{"compound": "a-InGaZnO4 model prepared by cooling at 3 K/ps", "system": "Zn atom (neighbours O at 1.93, 2.01 and 2.11 Å; H at 1.78 Å; nearest metal Ga at 2.79 Å; 1.66 Å from the defect) at an O vacancy holding one H (charge -1; as H on metal; the missing O was bonded to 2 In, 1 Ga and 1 Zn; nearest metals Zn at 1.7 Å, Ga at 1.7 Å, In at 2.0 Å, In at 2.3 Å and Zn at 3.2 Å)", "method": "r2SCAN", "remark": "not checked against measurements; a learned potential made the glass; it may ionize in a larger cell; metals trap two of the electrons, and in HSE06 such forms are almost never as stable as charge +1; without the cell's charged background, about 0.2 eV higher per unit of positive charge; with the core hole its sign may differ", "initial-state Zn 1s binding-energy shift (relative to its element's mean in the defect-free film) [eV]": 0.89, "initial-state Zn 1s binding-energy shift (relative to the same atom without the defect) [eV]": 0.78}
{"compound": "gas-phase dissociative electron attachment e⁻ + NiH(dmap) → Ni(dmap) + H⁻", "system": "dmap: 1-dimethylamino-2-propoxo", "method": "r2SCAN-D4//ωB97X-D3(BJ)", "remark": "not checked against measurements", "thermochemical threshold energy at 0 K [eV]": 2.33}